Calculated properties

Sc3Zn4Si2 in P-62m was studied in TM, where its mean density of states in a window of roughly ±0.2 eV centred on E_F equals 0.358 states/eV per atom. Within r2SCAN meta-GGA, Na2Li2CaP2 in R-3m (-2.4% uniaxial strain along [1-100]) (remark: without LO-TO splitting) is found to have a highest phonon wavenumber at q = 0 (without LO–TO splitting) of 439 cm-1. La₄Hg₃Zn in P4/mmm (8 GPa) was studied in DFT (PBEsol), where its mean density of states in a window of roughly ±0.2 eV centred on E_F equals 0.902 states/eV per atom. CsSrCO₃F in P6̄m2 (+1.5% (112̄0) biaxial strain) was studied in HSE06+BSE, where its binding energy of the lowest zero-momentum exciton equals 1.887 eV and its refractive index at 589 nm including excitonic effects equals 1.655. Bi₂Si₂O₇ in C2/m (6 GPa) was studied in r2SCAN+D3(BJ)-ATM, where its cell volume per atom equals 12.7 Å3/atom. Measurements on unstrained MnNi3 (Cu3Au type, Pm-3m) find a saturation moment per atom of 1.1 μB (0 K, ordered state). L12 MnNi₃ in Pm3̄m (-0.8% (001) biaxial strain) was studied in DFT (PBEsol), where its net magnetic moment μ equals 1.13 μB per atom. Ga₃In₂As₄Sb in Cm was studied in r2SCAN+rVV10, where its formation energy per atom equals -0.34 eV per atom. CdAlSiN₃ in P2₁ was studied in r2SCAN meta-GGA, where its conduction-band effective mass equals 0.35 m_0.